Calculations on TaCl5-adsorbed hydroxylated m-ZrO2 (-111) surface, 4.5 bridging OH groups/nm² (molecular adsorption, coverage 0.75 nm⁻²) with r2SCAN+rVV10 (remark: a bond of the surface opens) yield a d_min(Cl_ads-Zr_surf) of 2.80 angstrom, a d_min(Ta_ads-O_surf) of 1.83 angstrom, a shortest H-bond distance r(H···Cl), surface O-H donor of 2.16 angstrom and a largest change in Ta–Cl bond distance upon adsorption of 0.213 angstrom.